| compound | symmetry | system | measured | theory | remark | calculated bandgap energy [eV] |
|---|---|---|---|---|---|---|
| Nb₅Ta₄(100) | I4/mmm, tetragonal | d_slab = 4.9 Å | - | HSE06 | - | 0.00 |
| RhPt4Al5 | P4/m | (101) surface, 8.5 Å film | - | PBEsol | - | 0.00 |
| IrSiTe(010) | P2₁/c, monoclinic | d_slab = 9.4 Å | - | PBEsol | doubtful: the gap is so narrow that the bands may be crossed or inverted | 0.04 |
| SnZn₂Au₃Sc₃ | Amm2, orthorhombic | - | - | r2SCAN | - | 0.00 |
| TaN | I41md | (110) surface, 17.4 Å film | bulk TaN (ε, hexagonal B35): band gap 0 eV (a metal, no gap) | HSE06 | - | 0.74 |
| ZnCsAs | C2/m, monoclinic | - | - | HSE06 | - | 1.67 |
| InPt₃(100) | I4/mmm, tetragonal | d_slab = 6.1 Å | bulk InPt3 (Cu3Au type, Pm-3m): band gap 0 eV (a metal, no gap) | HSE06 | - | 0.00 |
| Al₄Ag₃CuO₈ | R3̄m, rhombohedral | - | - | DD-PBE0 | - | 3.08 |